Calculated properties

1. PtPbO3 (space group Pnma): r2SCAN theoretical density 10.84 g/cc, formation energy with respect to competing phases 40 meV atom⁻¹, atomization energy per atom 4.28 eV per atom